formula, system, functional, remark, result
amorphous MoO3 with 4.1 OH/nm² (model of the native oxide on Mo), "reaction Ru(dmpd)2 → C14H21Ru* + H* (by C-H scission; Ru(dmpd)2 = bis(2,4-dimethylpentadienyl)ruthenium), supercell area 1.46 nm², p_gas = 10 Pa", transition-state theory on rev-vdW-DF2//r2SCAN+rVV10, "this method missed its lab check on sticking probabilities; a structure isn't fully relaxed; from a constrained structure, not a true saddle; includes a surface proton's move; its electronic state is in doubt; one patch of a glass that a learned potential made; with estimated vibrations", "log10 of the surface reaction rate constant relative to the adsorbed state, k in s⁻¹, T = 250 °C -3.0"
amorphous SiO2 with 4.1 OH/nm², "reaction O-[C4H12NSi]* + Ru(acac)3 → O-Ru(acac)2* + [C4H12NSi]acac (Ru(acac)3 = tris(acetylacetonato)ruthenium) at a full inhibitor layer of bis(dimethylamino)dimethylsilane (bound by SiMe2(NMe2)2 + H* → SiC4H12N* + C2H7N; 2.1 per nm²), less one molecule per cell,, supercell area 1.45 nm², p_gas = 10 Pa", transition-state theory on rev-vdW-DF2//r2SCAN+rVV10, not checked against measurements; one patch of a glass that a learned potential made; the reference layer relaxed to a lower form; the slab has a lower form; with estimated vibrations, "log10 of the surface reaction rate constant relative to the adsorbed state, k in s⁻¹, T = 250 °C -23.7"
clean (100) surface of TiN, "reaction Ru(EtCp)(dmpd) → Ru(EtCp)* + dmpd* (Ru(EtCp)(dmpd) = (2,4-dimethylpentadienyl)(ethylcyclopentadienyl)ruthenium) at a full inhibitor layer of butylphosphonic acid (bound by BuPO3H2 → PC4H10O3* + ½ H2; 5.6 per nm²), less one molecule per cell,, supercell area 1.78 nm², p_gas = 10 Pa", transition-state theory on rev-vdW-DF2//r2SCAN+rVV10, "not checked against measurements; a surface atom is drawn up, over an unknown barrier; from a constrained structure, not a true saddle; its electronic state is in doubt; with estimated vibrations", "log10 of the surface reaction rate constant relative to the adsorbed state, k in s⁻¹, T = 250 °C -66.1"
amorphous Al2O3 with 7.2 OH/nm², "reaction O-H* + HfCl4 → O-HfCl3* + HCl at a full inhibitor layer of acetylacetone (enol) (bound by Hacac + OH* → C5H7O2* + H2O; 3.6 per nm²), supercell area 1.11 nm², p_gas = 10 Pa", transition-state theory on ωB97M-V//r2SCAN+rVV10, not checked against measurements; one patch of a glass that a learned potential made; the slab has a lower form; with estimated vibrations, "log10 of the surface reaction rate constant relative to the adsorbed state, k in s⁻¹, T = 250 °C -7.7"
a-Si3N4 surface bearing 4.3 NH2 groups and 4.3 NH groups per nm², "reaction Ta(NtBu)(NMe2)3 → TaC10H27N4* (in which the surface's N-Si bond parts; Ta(NtBu)(NMe2)3 = (tert-butylimido)tris(dimethylamido)tantalum), supercell area 1.16 nm², p_gas = 10 Pa", transition-state theory on HSE06-D3(BJ)//r2SCAN+rVV10, r2SCAN+rVV10 missed its lab check on sticking probabilities; crowded by its periodic images; its edge-sharing tetrahedra may be unusually reactive; one patch of a glass that a learned potential made; the slab has a lower form; with estimated vibrations, "log10 of the surface reaction rate constant relative to the adsorbed state, k in s⁻¹, T = 250 °C -0.4"
bare (0001) face of ruthenium, "reaction Hf(NMe2)4 → Hf(NMe2)3* + NMe2* (Hf(NMe2)4 = tetrakis(dimethylamido)hafnium) at a full inhibitor layer of butylphosphonic acid (bound by BuPO3H2 → PC4H10O3* + ½ H2; 5.7 per nm²), less one molecule per cell,, supercell area 1.57 nm², p_gas = 10 Pa", transition-state theory on optB88-vdW//r2SCAN+rVV10, "not checked against measurements; a surface atom is drawn up, over an unknown barrier; from a constrained structure, not a true saddle; the reference layer relaxed to a lower form; with estimated vibrations", "log10 of the surface reaction rate constant relative to the adsorbed state, k in s⁻¹, T = 250 °C -51.9"
amorphous HfO2 with 6.7 OH/nm², "reaction O-H* + MoOF4 → O-MoF4(OH)*, supercell area 1.19 nm², p_gas = 10 Pa", transition-state theory on optB88-vdW//r2SCAN+rVV10, r2SCAN+rVV10 missed its lab check on sticking probabilities; a higher saddle may lie on the way; includes a rearrangement of the surface; one patch of a glass that a learned potential made; other bonds change too; the adsorbed molecule has a nearly broken bond; the saddle may be that of another motion; with estimated vibrations, "log10 of the surface reaction rate constant relative to the adsorbed state, k in s⁻¹, T = 250 °C 0.5"
bare (110) face of tungsten, "reaction Ru(tmm)(CO)3 → C7H5O3Ru* + H* (by C-H scission; Ru(tmm)(CO)3 = tricarbonyl(trimethylenemethane)ruthenium) at a full inhibitor layer of acetylacetone (enol) (bound by Hacac → C5H7O2* + ½ H2; 2.7 per nm²), supercell area 1.48 nm², p_gas = 10 Pa", transition-state theory on rev-vdW-DF2//r2SCAN+rVV10, "not checked against measurements; from a constrained structure, not a true saddle; the top may be a constrained point on the way into the layer; with estimated vibrations", "log10 of the surface reaction rate constant relative to the adsorbed state, k in s⁻¹, T = 250 °C -14.9"
"W native oxide, modeled as a-WO3 with 4.1 OH/nm²", "reaction [C4H10O3P]* + Ru(tmm)(CO)3 → [C4H10O3P]Ru(tmm)(CO)2* + CO (Ru(tmm)(CO)3 = tricarbonyl(trimethylenemethane)ruthenium) at a full inhibitor layer of butylphosphonic acid (bound by BuPO3H2 + OH* → PC4H10O3* + H2O; 1.4 per nm²), supercell area 1.46 nm², p_gas = 10 Pa", transition-state theory on HSE06-D3(BJ)//r2SCAN+rVV10, "not checked against measurements; from a constrained structure, not a true saddle; its electronic state is in doubt; may be too low, as electrons probably enter the slab's coarsely sampled conduction band; one patch of a glass that a learned potential made; with estimated vibrations", "log10 of the surface reaction rate constant relative to the adsorbed state, k in s⁻¹, T = 250 °C -11.3"
amorphous Ta2O5 with 4.7 OH/nm², "reaction O-H* + HfCp2Me2 → O-Hf(C5H5)Me2* + CpH (HfCp2Me2 = bis(cyclopentadienyl)dimethylhafnium), supercell area 1.27 nm², p_gas = 10 Pa", transition-state theory on ωB97M-V//r2SCAN+rVV10, r2SCAN+rVV10 missed its lab check on sticking probabilities; one patch of a glass that a learned potential made; the slab has a lower form; with estimated vibrations, "log10 of the surface reaction rate constant relative to the adsorbed state, k in s⁻¹, T = 250 °C -2.3"
Si(100) (2×1) reconstructed surface with every dimer atom capped by one H, "reaction Si-H* + Mo(MeCp)(CO)2(NO) → Si-Mo(CO)2(NO)* + MeCpH (Mo(MeCp)(CO)2(NO) = dicarbonyl(methylcyclopentadienyl)(nitrosyl)molybdenum), supercell area 1.18 nm², p_gas = 10 Pa", transition-state theory on HSE06-D3(BJ)//r2SCAN+rVV10, r2SCAN+rVV10 missed its lab check on sticking probabilities; with estimated vibrations, "log10 of the surface reaction rate constant relative to the adsorbed state, k in s⁻¹, T = 250 °C -7.1"
bare (110) face of molybdenum, "reaction MoO2Cl2 → MoOCl2* + O* at a full inhibitor layer of ethanol (bound by EtOH → C2H5O* + ½ H2; 5.9 per nm²), supercell area 1.54 nm², p_gas = 10 Pa", transition-state theory on optB88-vdW//r2SCAN+rVV10, "not checked against measurements; from a constrained structure, not a true saddle; the adsorbed precursor is ionized, so this holds only at about one per cell; the inhibitors move aside, over an unknown barrier; the rate leaves out the wait in a deeper state, so may be far too fast; the top may be a constrained point on the way into the layer; with estimated vibrations", "log10 of the surface reaction rate constant relative to the adsorbed state, k in s⁻¹, T = 400 °C 9.0"
bare (111) face of copper, "reaction Hf(NMe2)4 → Hf(NMe2)3* + NMe2* (Hf(NMe2)4 = tetrakis(dimethylamido)hafnium) at a full inhibitor layer of pyrrole (bound by pyrrole → C4H4N* + ½ H2; 4.0 per nm²), less one molecule per cell,, supercell area 1.48 nm², p_gas = 10 Pa", transition-state theory on optB88-vdW//r2SCAN+rVV10, "not checked against measurements; from a constrained structure, not a true saddle; the inhibitors move aside, over an unknown barrier; with estimated vibrations", "log10 of the surface reaction rate constant relative to the adsorbed state, k in s⁻¹, T = 250 °C 9.3"
amorphous TiO2 with 4.1 OH per nm², "reaction Ru(tmm)(CO)3 → Ru(tmm)(CO)2* + CO (Ru(tmm)(CO)3 = tricarbonyl(trimethylenemethane)ruthenium) at a full inhibitor layer of trimethoxy(propyl)silane (bound by Si(nPr)(OMe)3 + H* → SiC5H13O2* + CH4O; 2.0 per nm²), 1.46 nm² cell, gas at 10 Pa", transition-state theory on ωB97M-V//r2SCAN+rVV10, not checked against measurements; its electronic state is in doubt; one patch of a glass that a learned potential made; with estimated vibrations, "log10 of the surface reaction rate constant relative to the adsorbed state, k in s⁻¹, T = 250 °C -3.7"
"Cu2O(100) with 5.6 bridging OH per nm² (a model of copper's native oxide), carrying the product of O-H* + Ru(PhEt)(Et-chd) → O-Ru(PhEt)(Et-chd·H)*", "reaction Ru(PhEt)(Et-chd·H)* + H2 → RuH(PhEt)(Et-chd·H)* + H* (with that H on an atom that held the fragment), supercell area 1.43 nm², p_gas = 10 Pa", transition-state theory on rev-vdW-DF2//r2SCAN+rVV10, not checked against measurements; a lower path may exist; with estimated vibrations, "log10 of the surface reaction rate constant relative to the adsorbed state, k in s⁻¹, T = 250 °C 0.8"
bare (111) face of platinum, "reaction HfCp2Cl2 → Hf(C5H5)Cl2* + C5H5* (HfCp2Cl2 = dichlorobis(cyclopentadienyl)hafnium), supercell area 1.07 nm², p_gas = 10 Pa", transition-state theory on rev-vdW-DF2//r2SCAN+rVV10, "this method missed its lab check on sticking probabilities; a lower, reacted state exists; its electronic state is in doubt; the saddle covers only part of the step; the saddle may be that of another motion; with estimated vibrations", "log10 of the surface reaction rate constant relative to the adsorbed state, k in s⁻¹, T = 250 °C 9.7"